Calculated properties

Crystal; Space group; Method; Volume [Å³/atom]
dirubidium peroxide (Rb2O2); No. 71; r²SCAN; 22.1